Computed values

Q: What does HSE06 give for GdLuO3 (space group Pnma)?
A: The calculated direct band gap is 6.08 eV.

Task: estimate the r2SCAN+U result for orthorhombic Ba1 O4 Ti2 (space group Pnma).
Answer: formation energy from the elements -3.09 eV atom⁻¹